DFT results

- amorphous mixed oxide of indium, gallium and zinc in the atomic proportions 2:1:1, O atom (of a hydroxyl; neighbours Zn at 2.00 Å (which has 5 O), In at 2.18 Å (6 O), In at 2.25 Å (6 O); H at 1.007 Å; 1.01 Å from the defect) at interstitial H (charge +1; as a hydroxyl; nearest metals Ga at 2.4 Å, In at 2.5 Å, Zn at 2.6 Å, In at 2.6 Å and Zn at 3.0 Å): LAK ΔSCF on r²SCAN geometries (remark: a learned potential made the glass; without the cell's charged background, about 0.2 eV higher per unit of positive charge) O 1s core-level binding energy shift relative to the O average in the defect-free film 1.54 eV